DFT results

CoNaPO₄ (#14) by hybrid DFT (HSE06) -> electronic permittivity 2.43, refractive index 1.56, birefringence 0.015, reflectance below the gap 0.048, electronic polarisability 7.46 Å³ per formula unit